First-principles data

Calculations on Mg8Sr3Er in P-4m2 with r2SCAN+SOC (remark: doubtful: it includes the strain energy of another functional's geometry) yield a mixing energy relative to Mg₂Sr and Mg₂Er in the Fd-3m structure of 13.82 meV atom⁻¹.